Simulation summary

Q: What does B3LYP-D4/C-PCM with 12 explicit outer waters give for Au(C3H3O4)(OH)⁻ (aq) (linear, singlet, ligand bound by 1 carboxyl O, protonated at carboxyl O; ligand, in any protonation state: malonate)?
A: The mean Au–O_carboxyl distance is 2.066 Å, the mean Au–OH bond distance is 2.011 Å, the number of hydrogen bonds donated to outer-sphere water molecules is 1 and the no. of H-bonds accepted from outer H₂O is 6.